| compound | symmetry | case | theory | theoretical band-gap energy [eV] |
|---|---|---|---|---|
| LiSnBr3 | R3c | (11-20) surface, 14.4 Å film | HISS | 3.7 |
| Nb8Sn | I4/mmm | (100) surface, 9.8 Å film | r²SCAN | 0.0 |
| Mg2Y3Sc | P4/mmm | (101) surface, 7.0 Å film | HSE06 | 0.0 |
| CoNi2Te2 | Ibam | (010) surface, 10.4 Å film | HSE06 | 0.0 |
| KInBr3 | R3 | - | GGA-PBEsol | 1.1 |
| Zr2Ir6B | Fm-3m | (111) surface, 4.6 Å film | HSEsol | 0.0 |
| Ru2CoNi | P-6m2 | (11-20) surface, 6.5 Å film | r²SCAN | 0.0 |
| Pb3CdSnS5 | R3m | (11-20) surface, 4.1 Å film | HSE06 | 2.5 |